Simulation summary

According to r2SCAN+SOC, monoclinic C14H8Cl4K2O5 in C2/c has a spin-orbit-induced spin splitting in the valence band of 0.00 meV, a k-linear spin-splitting coefficient of the valence band of 0.00 eV Å, a conduction band spin-splitting energy of 0.00 meV and a conduction-band spin-splitting constant α of 0.00 eV Å.
At the r2SCAN+SOC level, tetragonal LiAgBr2 in P-4m2 shows a spin-orbit-induced spin splitting in the valence band of 7 meV, a k-linear spin-splitting coefficient of the valence band of 0.16 eV Å and a conduction band spin-splitting energy of 0.00 meV.
At the r2SCAN+SOC level, tetragonal Ac3CrN5 in I4/mcm shows a spin-orbit-induced spin splitting in the valence band of 0.00 meV, a k-linear spin-splitting coefficient of the valence band of 0.00 eV Å, a conduction band spin-splitting energy of 0.00 meV and a conduction-band spin-splitting constant α of 0.00 eV Å.
At the r2SCAN+SOC level, orthorhombic KTl2F3 in Immm shows a spin-orbit-induced spin splitting in the valence band of 0.00 meV, a k-linear spin-splitting coefficient of the valence band of 0.00 eV Å, a conduction band spin-splitting energy of 0.00 meV and a conduction-band spin-splitting constant α of 0.00 eV Å.
At the r2SCAN+SOC level, half-Heusler NbIrSn shows a spin-orbit-induced spin splitting in the valence band of 0.00 meV and a conduction band spin-splitting energy of 0.00 meV.
According to r2SCAN+SOC, strontium vanadate fluorapatite (Sr5V3O12F) has a spin-orbit-induced spin splitting in the valence band of 0.00 meV, a k-linear spin-splitting coefficient of the valence band of 0.00 eV Å, a conduction band spin-splitting energy of 0.00 meV and a conduction-band spin-splitting constant α of 0.00 eV Å.
At the r2SCAN+SOC level, rhombohedral KSr2InBr6 in R3 shows a spin-orbit-induced spin splitting in the valence band of 6 meV, a conduction band spin-splitting energy of 0.00 meV and a conduction-band spin-splitting constant α of 0.07 eV Å.
At the r2SCAN+SOC level, monoclinic TlAlP2S7 in C2 shows a spin-orbit-induced spin splitting in the valence band of 0.00 meV, a k-linear spin-splitting coefficient of the valence band of 0.08 eV Å, a conduction band spin-splitting energy of 40 meV and a conduction-band spin-splitting constant α of 0.42 eV Å.
At the r2SCAN+SOC level, monoclinic YPdF7 in P2_1/c shows a spin-orbit-induced spin splitting in the valence band of 0.00 meV, a k-linear spin-splitting coefficient of the valence band of 0.00 eV Å, a conduction band spin-splitting energy of 0.00 meV and a conduction-band spin-splitting constant α of 0.00 eV Å.
At the r2SCAN+SOC level, anti-K2NiF4-type Ba4Sb2O shows a spin-orbit-induced spin splitting in the valence band of 0.00 meV, a k-linear spin-splitting coefficient of the valence band of 0.00 eV Å, a conduction band spin-splitting energy of 0.00 meV and a conduction-band spin-splitting constant α of 0.00 eV Å.
At the r2SCAN+SOC level, rhombohedral N in R-3c shows a spin-orbit-induced spin splitting in the valence band of 0.00 meV, a k-linear spin-splitting coefficient of the valence band of 0.00 eV Å, a conduction band spin-splitting energy of 0.00 meV and a conduction-band spin-splitting constant α of 0.00 eV Å.
At the r2SCAN+SOC level, CaSnS2 in Pmn21 shows a spin-orbit-induced spin splitting in the valence band of 1 meV and a conduction band spin-splitting energy of 50 meV.